Simulation summary

Formula  Space group  Case  experimental value  Functional  Result
lanthanum (La)  #229  -  -  PBE+D3  density of states within about 0.2 eV of the Fermi energy 2.654 states/eV per atom; mean Fermi speed 3.256 10⁵ m/s
cubic strontium fluoride  #225  +2% biaxial strain in the (110) plane  -  rSCAN  calculated E_gap 7.4 eV
anatase titanium dioxide  #141  -  electronic permittivity 6.25 (anatase, at 600 nm), refractive index 2.5 (anatase, visible light, approximate average value), size of the birefringence 0.073 (anatase, at 589 nm, uniaxial negative)  DFT (PBEsol)  min. optical phonon freq. at Γ (imag. as negative) 139.6 cm^-1; one-third of the trace of the high-frequency dielectric tensor 6.716; static refractive index n(0) averaged over directions 2.591; linear birefringence (e-ray index minus o-ray index) -0.113
alpha-quartz SiO2  P3121  at 10 GPa  SiO2 (quartz, P3121) at ambient pressure: band gap 9.0 eV (approximate)  GW (G0W0@PBE)  calculated E_gap 9.3 eV
ordered Ta0.5Nb0.5Co2  #216  no spin  -  SCAN  density of states within about 0.2 eV of the Fermi energy 1.420 states/eV per atom
Co2PSbZr2  #160  at 3 GPa  -  mBJ  calculated minimum vertical band gap 1.096 eV
GeS3Sn4Te2  #160  +1% biaxial strain in the (0001) plane  -  DFT (PBE)  strain energy per atom 1.216 meV/atom; average in-plane stress (σ_xx + σ_yy)/2 (tensile > 0) 0.715 GPa
CoNaO8S2  #58  -  -  PBE+U  largest atomic spin magnetic moment 2.030 Bohr magnetons